Simulation summary

* Ti4In3, (0001) film, about 12 Å thick ({0001} on the underlying hexagonal axes): DFT-PBEsol a-axis length 7.943 Å, average distance from each atom to its closest neighbor 2.818 Å, height difference Δz between the highest and lowest atoms 9.839 Å